{"formula": "Ru-for-W substitution at the CSL interface of tetragonal WSi₂(110) and TiN(111) (Ti-terminated)", "case": "solute coverage 1 atom per 0.71 nm², 4:9 coincidence cell, 0.2° rotation, TiN strained 1.2% and 0.4%", "xc": "r2SCAN meta-GGA", "remark": "not checked against measurements; an idealized interface, with no sites tried inside the TiN; the conductor would break within itself first", "surface segregation energy from a substitutional site in bulk WSi₂ to the TiN fracture surface (negative if favorable) [eV]": 1.03}